Mg4Zn4S5Te3 in P3m1, S-site Br (site 3 of 5), 1 in 15 / hybrid DFT (HSE06) / calculated electronic gap between occupied and empty levels: 0.000 eV
MgCd2ZnSe4 in P3m1, Se-site Bi (next to 3 Mg and 1 Zn), 1 in 16 / hybrid DFT (HSE06) / calculated electronic gap between occupied and empty levels: 0.000 eV / maximum atom-resolved spin moment: 0.375 μB
Cu2HgSnTe4 in I-42m, Sn-site Bi, 1 in 4 / hybrid DFT (HSE06) (remark: doubtful: the moment doesn't fit the electron count, so bands are partly filled on this k-mesh) / calculated electronic gap between occupied and empty levels: 0.000 eV / net spin magnetization integrated over the cell: 0.500 μB / maximum atom-resolved spin moment: 0.042 μB
In8P3AsSb4 in Pm, neutral In vacancy (site 7 of 8), 32-atom cell / DFT (LDA) / calculated electronic gap between occupied and empty levels: 0.000 eV
In7AlP2As6 in Pmm2, Sb substituting for P (next to 4 In), 1 in 4 / optB88-vdW / calculated electronic gap between occupied and empty levels: 0.034 eV
In2PbMnCl6 in R-3, neutral In vacancy defect, 30-atom cell / revPBE0 / calculated electronic gap between occupied and empty levels: 0.000 eV / net spin magnetization integrated over the cell: 14 μB / maximum atom-resolved spin moment: 4.523 μB
ScInN2 in R3m, C substituting for N (site 2 of 8), 1 in 24 / hybrid DFT (HSE06) / calculated electronic gap between occupied and empty levels: 0.000 eV
LaAsS in Pnma / AM05 (remark: doubtful: the k-points may have missed a band edge, or a crossing of bands) / calculated electronic gap between occupied and empty levels: 0.085 eV
ordered Si0.5Ge0.5 in P-6m2, neutral Ge vacancy defect (site 2 of 3), 36-atom cell / hybrid DFT (HSE06) (remark: doubtful: the moment doesn't fit the electron count, so bands are partly filled on this k-mesh) / calculated electronic gap between occupied and empty levels: 0.000 eV / net spin magnetization integrated over the cell: 2.5 μB / maximum atom-resolved spin moment: 0.222 μB
HfTeH2 in R3m, Te-site As, 1 in 16 / DFT (PBEsol) / calculated electronic gap between occupied and empty levels: 0.000 eV
ordered In0.375Ga0.625As in R3m, neutral As vacancy defect (site 6 of 8), 48-atom cell / SG4 / calculated electronic gap between occupied and empty levels: 0.000 eV
LuPdAs in P31m, neutral Pd interstitial, 27-atom cell / DFT (r2SCAN) / calculated electronic gap between occupied and empty levels: 0.000 eV
Ni5GaSe2, neutral Se-on-Ga antisite in a sheet, 32-atom cell / hybrid DFT (HSE06) / calculated electronic gap between occupied and empty levels: 0.000 eV
M-gadolinium tantalate, Gd-site Zr, 1 in 4 / r2SCAN0 / calculated electronic gap between occupied and empty levels: 0.000 eV
BaSrCu in P1, Cu-site Au (site 2 of 2), 1 in 12 / DFT (LDA) / calculated electronic gap between occupied and empty levels: 0.000 eV
Pb4Sn4Se2SbTe5 in Cm, far pair / r2SCAN+rVV10 / calculated electronic gap between occupied and empty levels: 0.000 eV